monoclinic Cs2CoSeSF (Cm), +1% uniaxial strain along [11-20] by r²SCAN -> volume per atom 23 Å³/atom
rhombohedral Y2ScAlO6 (R-3), +0.8% uniaxial strain along [0001] by GGA-PBEsol -> lattice parameter a 5.461 Å, unit-cell parameter c 13.14 Å, crystallographic density Dx 5.073 g/cm3, mean nearest-neighbor separation 1.987 Å, shortest bond length from Sc to its first coordination sphere 2.077 Å, longest Sc bond length in the first coordination shell 2.077 Å